{"formula": "hexagonal Ag3Te", "sg": "P6_3/mmc, No. 194", "xc": "optB86b-vdW", "remark": "doubtful: it includes the strain energy of another functional's geometry", "formation energy from the elements [eV/atom]": 0.04}
{"formula": "trigonal Ag2AuMg3", "sg": "P-3m1, No. 164", "case": "neutral Ag_Au, 36-atom supercell, elemental reference states", "xc": "MS-B86bl", "remark": "doubtful: it includes the strain energy of another functional's geometry", "ΔEf [eV]": 0.84}
{"formula": "BeZn2Te3", "case": "(100) film, about 8 Å thick ({110} on the underlying cubic axes), with S for the outermost Te", "xc": "PBEsol", "electron affinity (EA) [eV]": 4.08}
{"formula": "(11-20) rhombohedral F6MoZn surface", "sg": "R-3, No. 148", "case": "10.4 Å thick layer", "xc": "HSE12s", "electron affinity (EA) [eV]": 5.90}
{"formula": "(100) tetragonal ordered PbSe0.5Te0.5 surface", "sg": "I4_1/amd, No. 141", "case": "15.7 Å thick layer", "xc": "LDA", "electron affinity (EA) [eV]": 4.04}
{"formula": "VCo3", "sg": "Pm-3m", "case": "W substituting for Co, 1 in 24", "xc": "r2SCAN", "substitution energy E_sub [eV]": 0.96}
{"formula": "monoclinic La2SSe5Yb2", "sg": "Cm, No. 8", "xc": "MACE-MPA-0 (machine-learned potential)", "remark": "doubtful: it relaxed to a cell whose proportions differ from the given one's by over 8%", "cell volume per atom [Å3/atom]": 28.4}
{"formula": "tetragonal Ge2InPd7", "sg": "I4/mmm, No. 139", "xc": "HSE06", "mean density of states in a window of roughly ±0.2 eV centred on EF [states/eV per atom]": 0.245}
{"formula": "hexagonal InLaZn", "sg": "P6_3mc, No. 186", "case": "Ag_In, on 1 of 8 sublattice sites", "xc": "vdW-DF2", "remark": "doubtful: it includes the strain energy of another functional's geometry", "substitution energy E_sub [eV]": 0.49}
{"formula": "monoclinic CoNi2Ru3", "sg": "Cm, No. 8", "xc": "TM", "remark": "doubtful: it includes the strain energy of another functional's geometry", "formation energy from the elements [eV/atom]": 0.12}
{"formula": "trigonal MoS3SeTa", "sg": "P-3m1, No. 164", "case": "neutral V_Mo, 36-atom supercell, elemental reference states", "xc": "r2SCAN+rVV10", "ΔEf [eV]": 6.04}
{"formula": "(11-20) trigonal Cd2PbSTe2 surface", "sg": "P3m1, No. 156", "case": "7.0 Å thick layer", "xc": "sX-LDA", "E_vac − E_VBM [eV]": 5.51}
{"formula": "Hf2ZnSi", "sg": "P21/m", "case": "(100) surface, 9.9 Å film", "xc": "BEEF-vdW", "remark": "doubtful: it includes the strain energy of another functional's geometry", "surface formation energy [J/m2]": 1.99}
{"formula": "(010) monoclinic Mg3S5SeZn3 surface", "sg": "Cm, No. 8", "case": "11.8 Å thick layer", "xc": "HSE06", "avg. NN distance rNN [Å]": 2.346, "distance between the top and bottom atomic planes of the slab [Å]": 10.19, "minimum interatomic distance [Å]": 2.253}
{"formula": "trigonal F2O6P2Zr", "sg": "P-3m1, No. 164", "xc": "vdW-DF2", "remark": "doubtful: it relaxed to a cell whose proportions differ from the given one's by over 8%", "formation energy from the elements [eV/atom]": -2.73}
{"formula": "(100) tetragonal Al4Ti2Y surface", "sg": "I4/mmm, No. 139", "case": "10.3 Å thick layer", "xc": "r2SCAN+SOC", "surface formation energy [J/m2]": 1.81}
{"formula": "MnOF2", "sg": "P21/c", "case": "(010) surface, 7.4 Å film", "xc": "HSE06", "remark": "doubtful: it includes the strain energy of another functional's geometry", "surface formation energy [J/m2]": 0.33}
{"formula": "(10-10) NiAs-type BaO surface", "case": "13.0 Å thick layer", "experimental value": "bulk BaO (NaCl type, Fm-3m): smallest direct gap 3.98 eV (single crystal, 2 K, direct gap at X point)", "xc": "mBEEF", "calculated Eg (direct) [eV]": 1.138}
{"formula": "trigonal Hf2Se6Ti", "sg": "P-31m, No. 162", "case": "nanosheet, number of layers: 1", "xc": "HSE06+D3", "E_vac − E_VBM [eV]": 5.87}
{"formula": "(010) orthorhombic Mg2O4Si surface", "sg": "Fddd, No. 70", "case": "11.6 Å thick layer", "xc": "HSE06", "electron affinity (EA) [eV]": 3.03}
{"formula": "(100) tetragonal AlBaPdSi2 surface", "sg": "I-4m2, No. 119", "case": "6.4 Å thick layer", "xc": "PBEsol+SOC", "mean density of states in a window of roughly ±0.2 eV centred on EF [states/eV per atom]": 0.572}
{"formula": "(0001) hexagonal Au3Cu3Ga surface", "sg": "P6_3/m, No. 176", "case": "4.5 Å thick layer", "xc": "vdW-DF3-opt1", "remark": "doubtful: it includes the strain energy of another functional's geometry", "surface formation energy [J/m2]": 1.11}
{"formula": "Ca2Ga6Y", "case": "(10-10)-oriented film, thickness ≈ 13 Å, indexed as {11-20} in the underlying hexagonal cell, Sr substituted for the outermost Ca", "xc": "r2SCAN", "mean density of states in a window of roughly ±0.2 eV centred on EF [states/eV per atom]": 0.474}
{"formula": "orthorhombic Nb14PtW", "sg": "Cmmm, No. 65", "case": "neutral V_Nb (site 2 of 6), 32 atoms/cell", "xc": "r2SCAN+D3(BJ)", "mean density of states in a window of roughly ±0.4 eV centred on EF [states/eV per atom]": 0.948}
{"formula": "hexagonal BaGe4Rh6", "sg": "P-6m2, No. 187", "case": "neutral B_i, 33-atom supercell, elemental reference states", "xc": "PET-MAD-S 1.6 (machine-learned potential)", "ΔEf [eV]": 0.61}
{"formula": "tetragonal CuRu2Zn9", "sg": "P4/mmm, No. 123", "case": "neutral Ru_Zn (site 4 of 4), 48 atoms/cell", "xc": "r2SCAN+SOC", "mean density of states in a window of roughly ±0.4 eV centred on EF [states/eV per atom]": 0.434}
{"formula": "(100) tetragonal CaGe2IrMn surface", "sg": "I-4m2, No. 119", "case": "4.0 Å thick layer", "xc": "r2SCAN+rVV10", "vacuum work function [eV]": 3.66}
{"formula": "(001) orthorhombic Co6Fe5Ga surface", "sg": "Immm, No. 71", "case": "6.0 Å thick layer", "xc": "PBEsol", "mean density of states in a window of roughly ±0.2 eV centred on EF [states/eV per atom]": 0.880, "spin polarization around the Fermi energy [%]": -48.57, "largest local spin magnetic moment μ_spin [μB]": 2.881}
{"formula": "(100) tetragonal AgAu2Mn surface", "sg": "I-4m2, No. 119", "case": "4.0 Å thick layer", "xc": "HSE06", "remark": "doubtful", "mean density of states in a window of roughly ±0.2 eV centred on EF [states/eV per atom]": 0.350, "spin polarization around the Fermi energy [%]": 0.95}
{"formula": "orthorhombic As4Hg2SiSn", "sg": "Fmm2, No. 42", "xc": "r2SCAN", "cell volume per atom [Å3/atom]": 26.3}
{"formula": "orthorhombic AlIn3P2Sb2", "sg": "Fmm2, No. 42", "case": "neutral V_Sb, 32-atom supercell, elemental reference states", "xc": "optB88-vdW", "remark": "doubtful: it includes the strain energy of another functional's geometry", "ΔEf [eV]": 1.54}
{"formula": "tetragonal AgFPoRa", "sg": "P4/nmm, No. 129", "xc": "PBEsol", "cell volume per atom [Å3/atom]": 26.3}